Simulation summary

| Compound | Space group | System | Theory | Result |
|---|---|---|---|---|
| Cu1 K1 Te1 | #194 | 300 K | r2SCAN+rVV10 | lattice thermal conductivity within one 100 nm grain (a) 2.8 W/(m K); lattice thermal conductivity within one 100 nm grain (b) 2.8 W/(m K); lattice thermal conductivity within one 100 nm grain (c) 0.83 W/(m K) |
| B1 La3 O9 W1 | #173 | 600 K | r²SCAN | lattice thermal conductivity 1.1 W/(m K); isotopically pure lattice thermal conductivity 1.1 W/(m K); lattice thermal conductivity in 100 nm grains 1.0 W/(m K); lattice thermal diffusivity 0.38 mm²/s; isochoric heat capacity 2.77 MJ/(m³ K); heat capacity weighted anharmonic linewidth percent of frequency 7.4 |
| Cu2 S4 Sn1 Zn1 | #31 | - | r²SCAN | Frohlich coupling (hole) 0.41; Frohlich coupling (electron) 0.17 |
| Mg(H2PO4)2·2H2O | P21/c | - | HSE06 | electronic permittivity 2.33; refractive index 1.53; birefringence 0.055; reflectance below the gap 0.044; electronic polarisability 13.5 Å³ per formula unit |